{"compound": "ScMgCu₂Ga₂", "space_group": "P3̄m1, no. 164", "method": "r2SCAN", "reflectance (λ = 450 nm) [%]": 48, "reflectance (λ = 550 nm) [%]": 48, "reflectance (λ = 633 nm) [%]": 53, "reflectance (λ = 650 nm) [%]": 53}
{"compound": "CaSe (calcium selenide)", "space_group": "R3m, no. 160", "method": "r2SCAN+rVV10", "per-atom electron population of the occupied Se(4p) states": 5.4, "VBM-referenced center of mass of the occupied Se 4p partial DOS [eV]": -1.55}